formula & symmetry & case & functional & remark & result \\
\hline
GaHBr & Immm, no. 71 & - & HSE06 & - & calculated band gap 2.81 eV \\
Ag$_7$Sn & Fm-3m, no. 225 & +1.5% biaxial strain parallel to (111) & GFN1-xTB (tight binding) & without LO-TO splitting & top optical phonon 189 cm-1 \\
MgAg$_2$SnS$_4$ & P-42m, no. 111 & -3% biaxial strain parallel to (001) & PET-OMat-S (machine-learned potential) & without LO-TO splitting & top optical phonon 352 cm-1 \\
ScPtPd$_2$ & P4/mmm, no. 123 & at a pressure of 10 GPa & HSE12 & - & density of states within about 0.2 eV of the Fermi level 0.350 states/eV per atom; mean Fermi velocity 6.680 10⁵ m/s \\